Hg2SeTe3Zn2 in No. 115; MACE-MPA-0 (machine-learned potential); bulk modulus B 41 GPa
IrPbTe4 in No. 10; r²SCAN+rVV10; ⟨d_NN⟩ (Pb site, 6-fold coordination) 3.087 Å
CClN in No. 107, at p = 3 GPa; rVV10; harmonic mean of the directional hole effective masses 1.210 mₑ
NiV in No. 123; TM; near-Fermi-level density of states (DOS, window half-width ≈ 0.4 eV) 0.939 states/eV per atom
AlGaNi2Sn in No. 10; SevenNet-l3i5 (machine-learned potential); volume per atom 15 Å^3/atom
Hf2S6V in No. 148, at p = 3 GPa; HSE12s; largest local spin magnetic moment μ_spin 1.717 μ_B
Ag3P11 in No. 8, (100) plane strained biaxially by -2%; PBEsol+D3; calculated energy gap 0.7 eV
InAl5As3P3 in P3m1; GGA-PBEsol; harmonic mean of the directional hole effective masses 0.279 mₑ